Simulation summary

With r²SCAN, we obtain for In2ThF6 [P-62m] a volume of 17.3 Å³ per atom.
Calculations on stage-1 LiC6 with r²SCAN yield a volume of 8.4 Å³ per atom.
Calculations on monoclinic Na4Al2TaNbO10 [P2_1] with r²SCAN yield a volume of 12.0 Å³ per atom.
With r2SCANh, we obtain for orthorhombic MgGaON [Pca2_1] a volume of 11.6 Å³ per atom.
Calculations on hexagonal WMo3Se8 [P-6m2] with HSE06+D3 yield a volume of 18.9 Å³ per atom.
Calculations on rhombohedral Sc3B3N [R-3m] with PBEsol yield a volume of 11.3 Å³ per atom.
Calculations on Lu4Pt3P4 [P-43m] with r2SCAN+rVV10 yield a volume of 20.4 Å³ per atom.
With r²SCAN, we obtain for rhombohedral Ba6IrPt [R3] a volume of 51.4 Å³ per atom.